{"compound": "SrIrAs2", "space_group": "Cmcm", "method": "r2SCAN", "ρλ along the worst axis [×10⁻¹⁶ Ω m²]": 46.6}
{"compound": "V4Cr2C3S3", "space_group": "C2/c", "method": "r2SCAN", "ρλ along the worst axis [×10⁻¹⁶ Ω m²]": 297}
{"compound": "Cr6AlSn", "space_group": "R-3", "method": "r2SCAN", "ρλ along the worst axis [×10⁻¹⁶ Ω m²]": 35.7}
{"compound": "VRhPd", "space_group": "Cmcm", "method": "r2SCAN", "ρλ along the worst axis [×10⁻¹⁶ Ω m²]": 40.5}